Compound & Space group & System & Theory & Remark & Result \\
\hline
CdBeTe2 & I-42d & hole self-trapping & r2SCAN+rVV10 & no self-trapped carrier was found & self-trapping energy EST 0.00 eV \\
ordered CuInTe1.5S0.5 & C2 & Cu/In site exchange, charge: 0 & r2SCAN+rVV10 & - & defect formation energy E_form of a closely spaced antisite pair 0.73 eV \\
Ti(SeO3)2 & P21/c & Nb(Ti) center & HSE06 & further charges may be stable & (+1/0) charge transition level above the VBM 3.40 eV; (+1/0) charge transition level below the CBM 0.63 eV \\
MgCdTe2 & I-42d & Cd vacancy, in the growth that favours it most & r2SCAN+rVV10 with HSE06 band edges & - & energy of formation for net charge +4 with the electron chemical potential at the VBM 2.43 eV; energy of formation for net charge +3 with the electron chemical potential at the VBM 1.75 eV; energy of formation for net charge +2 with the electron chemical potential at the VBM 1.56 eV; energy of formation for net charge +1 with the electron chemical potential at the VBM 2.22 eV; energy of formation for net charge 0 with the electron chemical potential at the VBM 2.48 eV; energy of formation for net charge -1 with the electron chemical potential at the VBM 2.65 eV \\
ordered Hf0.5Zr0.5O2 & Pc & Ta(Hf)-La(Zr), ordered alloy phase & HSE06 & the host may rearrange around La_Zr–Ta_Hf(+2); shallow levels aren't counted & maximum stable charge 2 e \\
Ca5Sn2As6 & Pbam & H(i) center & DD-RSH-CAM & further charges may be stable & (+1/−1) charge transition level above the VBM 0.82 eV; (+1/−1) charge transition level below the CBM 0.02 eV \\
ordered MgBr0.5Cl1.5 & R-3m & V(Br) center, defect formation energy minimized over growth conditions & r2SCAN+rVV10 with HSE06 band edges & further charges may be stable & formation energy (EF = Eg/2) 0.50 eV \\
Hg2ZnSe3 & Cc & (010) surface, ending in Se over HgZnSe & r2SCAN+rVV10 & - & specific surface energy 0.4 J m-2 \\
BaFe4O7 & P63/m & neutral Ba vacancy, Ba-rich & r2SCAN+U & - & ΔM_tot 0.0 μB \\
bixbyite yttrium oxide & - & Si–vacancy pair moving on the Y sublattice, q = -2 & HSE06 & this method missed its lab check & barrier to long-range migration in 3D 2.88 eV \\
titanium nitride & - & (110) face, outermost layer TiN, subsurface TiN & r²SCAN & - & isotropic surface stress f (tensile positive) 1.5 N/m \\
Y3AsO6 & Cmc21 & (010) face, outermost layer As, subsurface 2 O, O and 2 Y, from the bulk band edges & HSE06 & - & EA 0.7 eV \\
LaGdO2I2 & P4mm & - & r2SCAN+rVV10 & - & monolayer strain on release from the crystal -0.2 %; layer-to-layer distance in the crystal 9.20 Å; shortest interatomic distance between layers 4.24 Å \\
Sn0.119Ge0.881O2 & P42/mnm & randomly substituted solid solution & r²SCAN & - & average Sn–O nearest-neighbor distance 2.02 Å; average Ge–O nearest-neighbor distance 1.90 Å \\
Sc2Ge3 & Immm & (011) surface, ending in half a plane of Ge over Sc & r²SCAN & - & specific surface energy 0.8 J m-2 \\
BaSr3Ir & P21 & (100) surface, ending in 2 Sr over Ir & r2SCAN+rVV10 & - & E_vac − EF 2.6 eV \\
ordered Ba2Ge0.5Si0.5S4 & Pmc21 & (010) face, outermost layer Ba, subsurface 2 S & r2SCAN+rVV10 & - & ESS − EV (filled surface states) 0.10 eV; isotropic surface stress f (tensile positive) 0.2 N/m \\
4H-silicon carbide & P63mc & H(i)-B(Si) & HSE06 & at or just beyond a band edge in HSE06 & (−1/−2) charge transition level above the VBM 3.19 eV; (−1/−2) charge transition level below the CBM -0.05 eV \\
half-Heusler TaCoSn & - & Sb(Sn) center & r2SCAN with HSE06 band edges & further charges may be stable & (+1/0) charge transition level above the VBM 1.51 eV; (+1/0) charge transition level below the CBM 0.02 eV \\
C & Fd-3m & Ge on C's site next to Sn on C's site & r²SCAN & Ge_C–Sn_C(0) may not be converged & association energy (positive if bound) for Ge(C)^0 + Sn(C)^0 → (Ge(C)–Sn(C))^0 -3.55 eV \\
cotunnite-type CaH2 & Pnma & (001) surface, ending in H over Ca & r²SCAN & - & specific surface energy 0.7 J m-2 \\
α-arsenic triselenide & - & Se(As) center, site multiplicity 4, Wyckoff letter e, coordinates 0.37 0.2 0.76 & r2SCAN+rVV10 with HSE06 band edges & - & emission FWHM at 300 K for electron capture in charge state 0 0.36 eV \\
Ruddlesden–Popper Ba3Sn2O7 & - & V(Sn) center, defect formation energy minimized over growth conditions & r2SCAN with HSE06 band edges & - & energy of formation for net charge +4 with the electron chemical potential at the VBM 2.68 eV; energy of formation for net charge +3 with the electron chemical potential at the VBM 2.91 eV; energy of formation for net charge +2 with the electron chemical potential at the VBM 3.77 eV; energy of formation for net charge +1 with the electron chemical potential at the VBM 4.73 eV; energy of formation for net charge 0 with the electron chemical potential at the VBM 5.91 eV; energy of formation for net charge -1 with the electron chemical potential at the VBM 7.44 eV \\
Co2(TeO3)F2 & Pnma & (011) surface, ending in O over Te, from the bulk band edges & r2SCAN+U & - & EA 2.6 eV \\